{"compound": "tetragonal TiMoAl6", "space_group": "P4/mmm", "method": "HSE12s", "density of states within about 0.4 eV of the Fermi level [states/eV per atom]": 0.168}
{"compound": "monoclinic Mg4CdZn3O8", "space_group": "Pm", "system": "neutral Zn-site vacancy (VZn) (site 3 of 3), 32-atom supercell", "method": "DD-RSH-CAM", "net spin moment of the cell [μB]": 2, "largest spin moment on one atom [μB]": 0.611}
{"compound": "tetragonal Mg5Au4Ge", "space_group": "P4/mmm", "system": "neutral Mg-site vacancy (VMg) (site 3 of 3), 40 atoms per supercell, pure elements as reference", "method": "r2SCAN+SOC", "remark": "doubtful: it includes the strain energy of another functional's geometry", "formation energy [eV]": 1.31}
{"compound": "trigonal Al2BP2As (11-20) surface", "space_group": "P3m1", "system": "9.2 Å thin film", "method": "PBEsol", "surface energy [J/m2]": 0.85}
{"compound": "monoclinic SrIrGe2", "space_group": "C2/c", "method": "r2SCAN+SOC", "density of states within about 0.4 eV of the Fermi level [states/eV per atom]": 0.448}
{"compound": "triclinic Al3Ga2NP4", "space_group": "P1", "method": "r2SCAN", "formation energy [eV/atom]": -0.71}
{"compound": "Ba2NF", "space_group": "R-3m", "method": "PET-MAD-S 1.6 (machine-learned potential)", "formation energy [eV/atom]": -2.02}
{"compound": "HfPt2Au", "system": "film, in (110) orientation,, thickness of about 12 Å, with substitution of the outermost Au by Ag", "method": "HSE06", "work function [eV]": 4.61}
{"compound": "monoclinic Pt2Cu3", "space_group": "C2/m", "system": "neutral Cu-site vacancy (VCu) (site 1 of 2), in the platinum-rich limit, using a cell of 30 atoms", "method": "r2SCAN", "formation energy [eV]": 1.07}
{"compound": "Zr2PtGa2", "space_group": "P4/mbm", "system": "(100) surface, 16.2 Å film", "method": "HISS", "remark": "doubtful: it includes the strain energy of another functional's geometry", "surface energy [J/m2]": 2.23}
{"compound": "tetragonal HfAuIn", "space_group": "I4/mmm", "method": "r2SCAN", "lattice constant a [Å]": 3.404, "lattice constant c [Å]": 22.55, "density [g/cm³]": 12.46, "mean distance to the nearest neighbour [Å]": 2.850, "shortest distance between two atoms [Å]": 2.804}
{"compound": "LuPb2", "space_group": "I4/mmm", "system": "(100) surface, 11.5 Å film", "method": "r2SCAN+SOC", "density of states within about 0.2 eV of the Fermi level [states/eV per atom]": 0.827}
{"compound": "monoclinic Cu2ZrS3", "space_group": "P2_1/m", "system": "2D sheet, layer count 2", "method": "BEEF-vdW", "remark": "doubtful: the cells may differ in a second way, such as a distortion that only some of them made, so their differences needn't come from the stated change", "electron affinity [eV]": 4.77}
{"compound": "tetragonal HfTi4MoSi4", "space_group": "P4/m", "method": "PBEsol", "formation energy [eV/atom]": -0.80}
{"compound": "Ti2As", "space_group": "Pnma", "system": "Sn substituting for As, 1 in 8", "method": "LDA", "remark": "doubtful: it includes the strain energy of another functional's geometry", "substitution energy [eV]": 2.34}
{"compound": "Ca4Au2Ge", "space_group": "R-3m", "system": "(10-11) surface, 8.6 Å film", "method": "HSE06", "work function [eV]": 2.62}
{"compound": "Ru3CuAl4", "space_group": "P4/mmm", "system": "neutral O interstitial, 32-atom cell", "method": "HSE06", "density of states within about 0.4 eV of the Fermi level [states/eV per atom]": 0.258}
{"compound": "CeIrSb", "space_group": "Pnma", "system": "neutral Ce vacancy, 24-atom cell, from the pure elements", "method": "MS1", "formation energy [eV]": 3.74}
{"compound": "monoclinic Tl2Sn2S3", "space_group": "C2/c", "method": "r2SCAN", "lattice constant a [Å]": 14.47, "lattice constant b [Å]": 8.123, "lattice constant c [Å]": 7.111}
{"compound": "monoclinic ScInCrF6", "space_group": "C2", "method": "PBEsol", "volume [Å³/atom]": 17.5}
{"compound": "tetragonal AgCu3 (100) surface", "space_group": "P4/nmm", "system": "5.5 Å thin film", "method": "SG4", "remark": "doubtful: it includes the strain energy of another functional's geometry", "surface energy [J/m2]": 1.61}
{"compound": "tetragonal SrAu2ZnSn (100) surface", "space_group": "I-4m2", "system": "4.4 Å thin film", "method": "LDA", "work function [eV]": 3.54}
{"compound": "cubic HfPtNi4", "space_group": "F-43m", "system": "Au replacing Pt (AuPt), sublattice concentration 1/4", "method": "HSE06", "substitution energy [eV]": 0.52}
{"compound": "tetragonal Sr3CaZr4O12", "space_group": "P-42m", "method": "MACE-MPA-0+D3(BJ) (machine-learned potential)", "formation energy [eV/atom]": -3.47}
{"compound": "monoclinic BaSbSe2F", "space_group": "P2_1/c", "system": "Na replacing Ba (NaBa), sublattice concentration 1/8", "method": "HSE06+D3(BJ)", "calculated widest gap near the Fermi level [eV]": 1.686, "calculated gap between filled and empty levels [eV]": 0.000}
{"compound": "hexagonal NpPt3", "space_group": "P6_3/mmc", "system": "neutral Pt-site vacancy (VPt) (site 1 of 2), 32-atom supercell", "method": "PBEsol+D3(BJ)-ATM", "density of states within about 0.4 eV of the Fermi level [states/eV per atom]": 1.994, "spin polarisation near the Fermi level [%]": 91.52, "net spin moment of the cell [μB]": 25.08, "largest spin moment on one atom [μB]": 3.003}
{"compound": "orthorhombic CrIrCo2", "space_group": "Cmcm", "method": "PBEsol", "lowest optical phonon at the zone centre (negative if imaginary) [cm⁻¹]": 108.7}
{"compound": "orthorhombic Ti2GaGe3", "space_group": "Amm2", "system": "neutral Ga-site vacancy (VGa), 54 atoms per supercell, pure elements as reference", "method": "HSE06", "remark": "doubtful: it includes the strain energy of another functional's geometry", "formation energy [eV]": 1.40}
{"compound": "orthorhombic Rh2Ni (010) surface", "space_group": "Pmmn", "system": "9.2 Å thin film", "method": "PBEsol", "surface energy [J/m2]": 2.74}
{"compound": "Ti3AlC2 MAX phase", "system": "Pb replacing Ti (PbTi) (6-fold site), sublattice concentration 1/24", "method": "r2SCAN", "substitution energy [eV]": 8.84}
{"compound": "SnGeSi2O8", "space_group": "P1", "method": "PBEsol", "energy of mixing from GeSiO4 and SnSiO4 in the Pc structure [meV/atom]": -1.473}
{"compound": "trigonal AgMnSe2 (11-20) surface", "space_group": "P-3m1", "system": "5.6 Å thin film", "method": "HSE06", "calculated band gap [eV]": 0.00}